DFT results

compound & space group & functional & DOS within ~0.2 eV of E$_{F}$ [states/eV per atom] & mean Fermi velocity ⟨v$_{F}$⟩ [10⁵ m/s] \\
\hline
SnHfS$_{2}$ & R-3m & hybrid DFT (HSE06) & 0.385 & 7.897 \\